Task: estimate the RPA@PBEsol//r²SCAN+rVV10 result for ZrCl$_4$(ads) on bare α-phase Al$_2$O$_3$(0001) (molecularly adsorbed at 0.73 per nm²) (remark: not checked against measurements).
Answer: E$_{slab}$+ads − E$_{slab}$ − E$_{ads}$,free -4.04 eV

Q: What does rev-vdW-DF2 give for O-precovered Ru(0001) (9.8 O per nm²) with adsorbed RuO$_2$ (cell cross-section 1.02 nm^2) (remark: this method missed its lab check on clean surfaces)?
A: The chemisorption or physisorption energy (negative if bound) is -3.84 eV and the change in E$_{ads}$ with respect to the pristine surface (positive = less strongly bound) is 1.19 eV.

Q: What does ωB97M-V//r²SCAN+rVV10 give for clean p(2×2) Si(100) with tilted (buckled) surface dimers and adsorbed SiH$_3$(NiPr$_2$) (molecularly adsorbed at 0.85 per nm²) (remark: the same calculation in r2SCAN+rVV10 missed its lab check; at best metastable, as a reacted form is lower in r2SCAN+rVV10)?
A: The E$_{slab}$+ads − E$_{slab}$ − E$_{ads}$,free is -1.24 eV.

Task: estimate the r²SCAN+rVV10//rev-vdW-DF2 result for AlH2F adsorbed on Mo(110) (remark: the same calculation in rev-vdW-DF2 missed its lab check; some starts fell apart, so it may be short-lived).
Answer: chemisorption or physisorption energy (negative if bound) -3.38 eV and ΔE$_f$ (vs. Al(s), HF(g), H$_2$(g)) -3.71 eV

Task: estimate the RPBE-D3//r²SCAN+rVV10 result for AlEt3 adsorbed on hydroxylated anatase TiO2(001), with 4.7 terminal OH per nm² (molecularly adsorbed at 0.78 per nm²) (remark: not checked against measurements; the real surface's reconstruction is left out; counts from the monomer, though the vapour can be largely dimers).
Answer: E$_{slab}$+ads − E$_{slab}$ − E$_{ads}$,free -1.32 eV

Q: What does r²SCAN+rVV10 give for dicobalt hexacarbonyl tert-butylacetylene adsorbed on bare W(110) (molecularly adsorbed at 0.67 per nm²) (remark: this method missed its lab check; partly dissociated, with a bond stretched by over 18%)?
A: The E$_{slab}$+ads − E$_{slab}$ − E$_{ads}$,free is -8.56 eV.

Task: estimate the RPBE-D3//r²SCAN+rVV10 result for the NH$_2$/Cu$_2$O(111) adsorption system with a bare substrate (molecularly adsorbed at 0.81 per nm²) (remark: not checked against measurements; distant slab atoms move, so it may depend on the cell's size; the surface is metastable, as it has a lower form).
Answer: E$_{slab}$+ads − E$_{slab}$ − E$_{ads}$,free -2.70 eV

Task: estimate the vdW-DF2 result for bis(hexafluoroacetylacetonato)copper adsorbed on bare Cu(111) (molecularly adsorbed at 0.67 per nm²) (remark: the same calculation in r2SCAN+rVV10 missed its lab check; partly dissociated, with a bond stretched by over 18%).
Answer: E$_{slab}$+ads − E$_{slab}$ − E$_{ads}$,free -1.55 eV

Task: estimate the rev-vdW-DF2//r²SCAN+rVV10 result for ZrCp(NMe2)3 adsorbed on bare monoclinic HfO2(-111) (molecularly adsorbed at 0.76 per nm²) (remark: not checked against measurements).
Answer: E$_{slab}$+ads − E$_{slab}$ − E$_{ads}$,free -2.45 eV

Q: What does r²SCAN+rVV10 give for O2 adsorbed on bare MgO(100) (coverage 0.71 per nm², intact) (remark: not checked against measurements)?
A: The E$_{slab}$+ads − E$_{slab}$ − E$_{ads}$,free is -0.16 eV.

Task: estimate the ωB97M-V//r²SCAN+rVV10 result for Co(CO)3(NO) adsorbed on amorphous SiO2 with 4.1 OH per nm² (coverage 0.69 per nm², intact) (remark: the same calculation in r2SCAN+rVV10 missed its lab check; one small patch, and a learned potential made the glass; the surface is metastable, as it has a lower form).
Answer: E$_{slab}$+ads − E$_{slab}$ − E$_{ads}$,free -0.71 eV

Q: What does rev-vdW-DF2 give for Cl atom adsorbed on the clean Ti(0001) surface (surface coverage 0.84 /nm²) (remark: the same calculation in r2SCAN+rVV10 missed its lab check; the program warned about an electronic state)?
A: The E$_{slab}$+ads − E$_{slab}$ − E$_{ads}$,free is -5.17 eV and the adsorption energy referenced to half a gas-phase Cl$_2$ molecule is -3.76 eV.